| Compound | Space group | Functional | Remark | Formation energy [eV per atom] | experimental value |
|---|---|---|---|---|---|
| NbS₇SeSn₃ | R3m | DFT-r2SCAN | - | -0.60 | - |
| AlCrN₂Zr₄ | P-6m2 | DFT-HSE06 | doubtful: it includes the strain energy of another functional's geometry | -0.76 | - |
| Mo₂NiRh | Pmmn | DFT-PBEsol | - | -0.13 | - |
| SSeSi | Pmm2 | HSE06+D3(BJ) | - | -0.60 | - |
| AgInSe₂ | P1 | MACE-MPA-0 (machine-learned potential) | - | -0.40 | AgInSe2 (I-42d): formation enthalpy -241.8 kJ/mol |
| VInO3 | P63/mmc | DFT-r2SCAN | - | -1.97 | - |
| Cu₂NiTa | Pmmn | SevenNet-l3i5 (machine-learned potential) | - | -0.09 | - |
| Cu₃Ni₃Sc₂ | R32 | MACE-MPA-0 (machine-learned potential) | - | -0.30 | - |
| MnFe3Pd | I4mm | vdW-DF-C09 | doubtful: it includes the strain energy of another functional's geometry | 0.10 | - |
| NiPt₃Te₄ | Fmmm | DFT (LDA) | - | -0.10 | - |
| B₆Nb₄V | Cmmm | rev-vdW-DF2 | doubtful: it includes the strain energy of another functional's geometry | -0.74 | - |
| Ag₂AlH₅ | P4/mmm | SevenNet-l3i5 (machine-learned potential) | - | 0.44 | - |
| Ag3Cu3P2S8 | P1 | PBEsol+D3 | doubtful: it includes the strain energy of another functional's geometry | -0.33 | - |
| Ca2AlSbO6 | Fm-3m | DFT (LDA) | doubtful: it includes the strain energy of another functional's geometry | -2.84 | - |
| Cd₅S₆SeZn₂ | R3m | r2SCAN+D3(BJ) | doubtful: it includes the strain energy of another functional's geometry | -0.83 | - |
| GeN₂Sn | R-3m | PET-OMat-S (machine-learned potential) | - | 0.41 | - |